Calculated properties

We ran r2SCAN+rVV10 on the reaction OH* + AcOH → OAc* + H2O (surface group's replacement) on hydroxylated (001) surface of anatase TiO2, bearing 4.7 terminal OH groups per square nanometre (surface cell area 1.28 nm²) and found that its r(Ti-O), bond formed, in the product geometry is 2.02 Å.